DFT results

Crystal & Space group & Method & Result \\
\hline
Ba$_3$ZnMo$_2$O$_9$ & C2, No. 5 & r2SCAN+U & quadrupole coupling size (Mo) 2.28 MHz; highest NQR line (Mo) 0.675 MHz \\
ScRh$_3$Si$_2$ & Imma, No. 74 & DFT (r2SCAN) & electrons per atom (filled shells, Sc 3d) 1.6; band centre from the Fermi level (filled shells, Sc 3d) -2.39 eV; electrons per atom (filled shells, Rh 4d) 8.4; band centre from the Fermi level (filled shells, Rh 4d) -3.18 eV; electrons per atom (filled shells, Si 3p) 2.8; band centre from the Fermi level (filled shells, Si 3p) -4.44 eV \\
Hf$_4$MnIr$_3$ & I4/mmm, No. 139 & DFT (r2SCAN) & interband ε2 (3 eV) 15; interband ε2 (5 eV) 12 \\
SnP$_2$O$_6$ (tin(II) metaphosphate) & C2/c, No. 15 & DFT (r2SCAN) & electrons per atom (filled shells, O 2p) 4.9; band centre from the valence band top (filled shells, O 2p) -4.42 eV \\
Na$_2$BaPbCl$_6$ & R3, No. 146 & r2SCAN+rVV10 shifted to the HSE06 gap & refractive index at long wavelengths 1.77; electronic permittivity 3.12; refractive index at 589 nm 1.80; birefringence at long wavelengths 0.026; birefringence at 589 nm 0.028; Abbe number 30 \\
Ga$_2$Se$_5$ & I4/m, No. 87 & hybrid DFT (HSE06) & calculated band gap 2.28 eV \\
HgCd2Te2Se & Cmc21 & r2SCAN+rVV10 & distance to the next valence band 0.00 eV \\
Ru$_2$Te$_3$Se & Pm, No. 6 & r2SCAN+rVV10 & electrons per atom (filled shells, Se 4p) 4.2; band centre from the Fermi level (filled shells, Se 4p) -4.47 eV \\